Computed values

With r2SCAN+rVV10, we obtain for ZrIr2SSe5 [Cm] (remark: without LO-TO splitting) a top zone-centre optical mode of 340 cm^-1.
With DFT (PBEsol), we obtain for SnTiZn2O6 [#146] (remark: without LO-TO splitting) a top zone-centre optical mode of 713 cm^-1.